Calculated properties

We ran DFT-HSE06 on Ti$_3$Ni$_3$PtBi$_4$ in Cm and found that its formation energy per atom is -0.4 eV atom⁻¹. We ran DFT-PBEsol on a (010)-oriented surface of SrTa$_2$O$_6$ in C2/m (t$_{film}$ = 3.9 Å) and found that its calculated E$_g$^dir is 3.371 eV. Experimentally, bulk SrTa2O6 (orthorhombic, Pnma) has a band gap of 4.4 eV.